DFT results

According to r²SCAN+rVV10, C9H10N6O9Zn (P-1) has a main component V$_{zz}$ of the EFG tensor at Zn of 6.15 ×10²¹ V/m², a Zn quadrupolar asymmetry parameter η$_Q$ of 0.19, a magnitude of the Zn quadrupole coupling constant of 18.1 MHz and a highest nuclear quadrupole resonance frequency of zinc of 5.40 MHz.
According to r2SCAN, Pd3GeSe (Pmc21) has a main component V$_{zz}$ of the EFG tensor at Ge of 11.3 ×10²¹ V/m², a Ge quadrupolar asymmetry parameter η$_Q$ of 0.13, a magnitude of the Ge quadrupole coupling constant of 53.3 MHz, a highest nuclear quadrupole resonance frequency of germanium of 8.88 MHz, a main component V$_{zz}$ of the EFG tensor at Se of -8.61 ×10²¹ V/m² and a Se quadrupolar asymmetry parameter η$_Q$ of 0.83.
At the r2SCAN level, TaFe$_4$Ir intermetallic (F$\bar{4}$3m) shows a main component V$_{zz}$ of the EFG tensor at Ta of 0.00 ×10²¹ V/m², a main component V$_{zz}$ of the EFG tensor at Fe of -4.70 ×10²¹ V/m², a Fe quadrupolar asymmetry parameter η$_Q$ of 0.00 and a main component V$_{zz}$ of the EFG tensor at Ir of 0.00 ×10²¹ V/m².
At the r2SCAN level, Zr4In2N (I41/amd) shows a main component V$_{zz}$ of the EFG tensor at In of 7.25 ×10²¹ V/m², an In quadrupolar asymmetry parameter η$_Q$ of 0.93, a magnitude of the In quadrupole coupling constant of 135 MHz, a highest nuclear quadrupole resonance frequency of indium of 20.9 MHz, a main component V$_{zz}$ of the EFG tensor at N of 2.46 ×10²¹ V/m² and a N quadrupolar asymmetry parameter η$_Q$ of 0.00.
According to r²SCAN+rVV10, SrBi$_3$O$_4$Cl$_3$ (I4mm) has a main component V$_{zz}$ of the EFG tensor at Sr of -0.37 ×10²¹ V/m², a Sr quadrupolar asymmetry parameter η$_Q$ of 0.00, a magnitude of the Sr quadrupole coupling constant of 2.72 MHz and a highest nuclear quadrupole resonance frequency of strontium of 0.454 MHz.
At the r2SCAN level, colquiriite-type LiSAF shows a main component V$_{zz}$ of the EFG tensor at Li of 0.009 ×10²¹ V/m², a Li quadrupolar asymmetry parameter η$_Q$ of 0.00, a magnitude of the Li quadrupole coupling constant of 0.0083 MHz, a highest nuclear quadrupole resonance frequency of lithium of 0.0042 MHz, a main component V$_{zz}$ of the EFG tensor at Sr of -4.40 ×10²¹ V/m² and a Sr quadrupolar asymmetry parameter η$_Q$ of 0.00.
According to r2SCAN, Mg2IrGa6 (P-3m1) has a main component V$_{zz}$ of the EFG tensor at Mg of 1.30 ×10²¹ V/m², a Mg quadrupolar asymmetry parameter η$_Q$ of 0.00, a magnitude of the Mg quadrupole coupling constant of 6.26 MHz, a highest nuclear quadrupole resonance frequency of magnesium of 1.88 MHz, a main component V$_{zz}$ of the EFG tensor at Ga of -5.74 ×10²¹ V/m² and a Ga quadrupolar asymmetry parameter η$_Q$ of 0.63.
At the r²SCAN+U level, Cu$_2$Cd(SeO$_3$)$_2$Cl$_2$ (C2/c) shows a main component V$_{zz}$ of the EFG tensor at Cu of -16.5 ×10²¹ V/m², a Cu quadrupolar asymmetry parameter η$_Q$ of 0.13, a magnitude of the Cu quadrupole coupling constant of 88.0 MHz, a highest nuclear quadrupole resonance frequency of copper of 44.1 MHz, a main component V$_{zz}$ of the EFG tensor at Cd of -3.57 ×10²¹ V/m² and a Cd quadrupolar asymmetry parameter η$_Q$ of 0.35.
According to r2SCAN, Sr$_2$H$_3$I (P$\bar{3}$m1) has a main component V$_{zz}$ of the EFG tensor at Sr of 3.34 ×10²¹ V/m², a Sr quadrupolar asymmetry parameter η$_Q$ of 0.00, a magnitude of the Sr quadrupole coupling constant of 24.6 MHz, a highest nuclear quadrupole resonance frequency of strontium of 4.10 MHz, a main component V$_{zz}$ of the EFG tensor at I of 10.4 ×10²¹ V/m² and an I quadrupolar asymmetry parameter η$_Q$ of 0.00.
At the r2SCAN level, NiSiTe (Pca2$_1$) shows a main component V$_{zz}$ of the EFG tensor at Ni of -2.35 ×10²¹ V/m², a Ni quadrupolar asymmetry parameter η$_Q$ of 0.75, a magnitude of the Ni quadrupole coupling constant of 9.21 MHz, a highest nuclear quadrupole resonance frequency of nickel of 5.02 MHz, a main component V$_{zz}$ of the EFG tensor at Si of 4.11 ×10²¹ V/m² and a Si quadrupolar asymmetry parameter η$_Q$ of 0.24.
According to r2SCAN, Lu$_{13}$Ni$_6$In intermetallic (R$\bar{3}$m) has a main component V$_{zz}$ of the EFG tensor at Ni of 5.95 ×10²¹ V/m², a Ni quadrupolar asymmetry parameter η$_Q$ of 0.02, a magnitude of the Ni quadrupole coupling constant of 23.3 MHz, a highest nuclear quadrupole resonance frequency of nickel of 11.6 MHz, a main component V$_{zz}$ of the EFG tensor at In of -1.24 ×10²¹ V/m² and an In quadrupolar asymmetry parameter η$_Q$ of 0.00.
According to r²SCAN+U, MnV2SbO8 (Cmmm) has a main component V$_{zz}$ of the EFG tensor at Mn of 4.83 ×10²¹ V/m², a Mn quadrupolar asymmetry parameter η$_Q$ of 0.07, a magnitude of the Mn quadrupole coupling constant of 38.6 MHz, a highest nuclear quadrupole resonance frequency of manganese of 11.6 MHz, a main component V$_{zz}$ of the EFG tensor at V of 4.82 ×10²¹ V/m² and a V quadrupolar asymmetry parameter η$_Q$ of 0.83.
According to r2SCAN, ScMgPt5Si2 (P4/mmm) has a main component V$_{zz}$ of the EFG tensor at Sc of -1.52 ×10²¹ V/m², a Sc quadrupolar asymmetry parameter η$_Q$ of 0.00, a magnitude of the Sc quadrupole coupling constant of 8.10 MHz, a highest nuclear quadrupole resonance frequency of scandium of 1.73 MHz, a main component V$_{zz}$ of the EFG tensor at Mg of 0.25 ×10²¹ V/m² and a Mg quadrupolar asymmetry parameter η$_Q$ of 0.00.
At the r2SCAN level, α-KNO3 (Pnma) shows a main component V$_{zz}$ of the EFG tensor at K of 1.03 ×10²¹ V/m², a K quadrupolar asymmetry parameter η$_Q$ of 0.11, a magnitude of the K quadrupole coupling constant of 1.50 MHz, a highest nuclear quadrupole resonance frequency of potassium of 0.750 MHz, a main component V$_{zz}$ of the EFG tensor at N of 0.017 ×10²¹ V/m² and a N quadrupolar asymmetry parameter η$_Q$ of 0.95.
According to r2SCAN, La$_2$MgIr$_4$As$_3$ (lanthanum magnesium iridium arsenide) (P$\bar{4}$m2) has a main component V$_{zz}$ of the EFG tensor at La of 6.26 ×10²¹ V/m², a La quadrupolar asymmetry parameter η$_Q$ of 0.05, a magnitude of the La quadrupole coupling constant of 31.2 MHz, a highest nuclear quadrupole resonance frequency of lanthanum of 6.68 MHz, a main component V$_{zz}$ of the EFG tensor at Mg of -0.70 ×10²¹ V/m² and a Mg quadrupolar asymmetry parameter η$_Q$ of 0.00.
According to r2SCAN, HfTa$_2$Rh$_5$ intermetallic (Pbam) has a main component V$_{zz}$ of the EFG tensor at Hf of 8.37 ×10²¹ V/m², a Hf quadrupolar asymmetry parameter η$_Q$ of 0.51, a magnitude of the Hf quadrupole coupling constant of 682 MHz, a highest nuclear quadrupole resonance frequency of hafnium of 142 MHz, a main component V$_{zz}$ of the EFG tensor at Ta of -4.28 ×10²¹ V/m² and a Ta quadrupolar asymmetry parameter η$_Q$ of 0.49.
At the r2SCAN level, BaCe$_2$ZnN$_4$ (barium cerium zinc nitride) (Cmcm) shows a main component V$_{zz}$ of the EFG tensor at Ba of 8.18 ×10²¹ V/m², a Ba quadrupolar asymmetry parameter η$_Q$ of 0.73, a magnitude of the Ba quadrupole coupling constant of 46.7 MHz, a highest nuclear quadrupole resonance frequency of barium of 25.4 MHz, a main component V$_{zz}$ of the EFG tensor at Ce of 9.91 ×10²¹ V/m² and a Ce quadrupolar asymmetry parameter η$_Q$ of 0.05.
According to r2SCAN, LaAgOS (P4/nmm) has a main component V$_{zz}$ of the EFG tensor at O of 0.48 ×10²¹ V/m², an O quadrupolar asymmetry parameter η$_Q$ of 0.00, a magnitude of the O quadrupole coupling constant of 0.296 MHz, a highest nuclear quadrupole resonance frequency of oxygen of 0.089 MHz, a main component V$_{zz}$ of the EFG tensor at S of 3.35 ×10²¹ V/m² and a S quadrupolar asymmetry parameter η$_Q$ of 0.00.
According to r²SCAN+rVV10, beta-iron(II) selenide (P4/nmm) has a main component V$_{zz}$ of the EFG tensor at Fe of -3.99 ×10²¹ V/m², a Fe quadrupolar asymmetry parameter η$_Q$ of 0.47, a main component V$_{zz}$ of the EFG tensor at Se of -1.56 ×10²¹ V/m² and a Se quadrupolar asymmetry parameter η$_Q$ of 0.96.
At the r2SCAN level, Ti3V3Sn2 (R32) shows a main component V$_{zz}$ of the EFG tensor at Ti of 1.21 ×10²¹ V/m², a Ti quadrupolar asymmetry parameter η$_Q$ of 0.81, a magnitude of the Ti quadrupole coupling constant of 7.21 MHz, a highest nuclear quadrupole resonance frequency of titanium of 1.44 MHz, a main component V$_{zz}$ of the EFG tensor at V of -1.38 ×10²¹ V/m² and a V quadrupolar asymmetry parameter η$_Q$ of 0.57.
At the r²SCAN+rVV10 level, GdYZr$_2$Sb$_2$ (gadolinium yttrium zirconium antimonide) (I4mm) shows a main component V$_{zz}$ of the EFG tensor at Gd of -7.47 ×10²¹ V/m², a Gd quadrupolar asymmetry parameter η$_Q$ of 0.00, a magnitude of the Gd quadrupole coupling constant of 229 MHz, a highest nuclear quadrupole resonance frequency of gadolinium of 115 MHz, a main component V$_{zz}$ of the EFG tensor at Y of -3.94 ×10²¹ V/m² and an Y quadrupolar asymmetry parameter η$_Q$ of 0.00.
According to r2SCAN, CaNi$_5$Si$_2$ (calcium nickel silicide) (Immm) has a main component V$_{zz}$ of the EFG tensor at Ca of -1.28 ×10²¹ V/m², a Ca quadrupolar asymmetry parameter η$_Q$ of 0.23, a magnitude of the Ca quadrupole coupling constant of 1.26 MHz, a highest nuclear quadrupole resonance frequency of calcium of 0.268 MHz, a main component V$_{zz}$ of the EFG tensor at Si of 2.07 ×10²¹ V/m² and a Si quadrupolar asymmetry parameter η$_Q$ of 0.00.
At the r2SCAN level, Pd6GaGe (P4/mmm) shows a main component V$_{zz}$ of the EFG tensor at Ga of 0.13 ×10²¹ V/m², a Ga quadrupolar asymmetry parameter η$_Q$ of 0.00, a magnitude of the Ga quadrupole coupling constant of 0.532 MHz, a highest nuclear quadrupole resonance frequency of gallium of 0.266 MHz, a main component V$_{zz}$ of the EFG tensor at Ge of 0.12 ×10²¹ V/m² and a Ge quadrupolar asymmetry parameter η$_Q$ of 0.00.
At the r2SCAN level, HPTeO$_5$ (P$\bar{1}$) shows a main component V$_{zz}$ of the EFG tensor at H of 3.39 ×10²¹ V/m², a H quadrupolar asymmetry parameter η$_Q$ of 0.13, a magnitude of the H quadrupole coupling constant of 0.234 MHz, a highest nuclear quadrupole resonance frequency of hydrogen of 0.184 MHz, a main component V$_{zz}$ of the EFG tensor at P of 1.18 ×10²¹ V/m² and a P quadrupolar asymmetry parameter η$_Q$ of 0.47.